Computed values

| formula | symmetry | method | average DOS within approximately ±0.4 eV of the Fermi level [states/eV per atom] |
|---|---|---|---|
| Ti3Ni4 | R-3 | PBEsol | 0.895 |